Computed values

When a neutral Se atom on Ge's site in adsorbate-free Ge(001)-(2×1) (surface cell area 1.28 nm²) is calculated with rev-vdW-DF2//r2SCAN+rVV10 (remark: r2SCAN+rVV10 missed its lab check; includes a rearrangement of the surface; may include the trapping of the dopant's carrier; the dopant has lost some of that site's bonds), the segregation energy from the ninth atomic layer to the fourth atomic layer (under a dimer row) (negative if favourable) is -0.93 eV.
We ran rev-vdW-DF2//r2SCAN+rVV10 on a neutral In atom on Si's site in biaxially strained (+3.0%) clean Si(001)-(2×1) (surface cell area 2.51 nm²) (remark: r2SCAN+rVV10 missed its lab check; a bare dimer is flat rather than buckled in some state; a structure isn't fully relaxed; includes a rearrangement of the surface; on this stretched face a flat dimer may be lower; the reference has a trapped carrier, so it depends on that one's depth) and found that its segregation energy from the ninth atomic layer to the fourth atomic layer (under a dimer row) (negative if favourable) is -1.49 eV.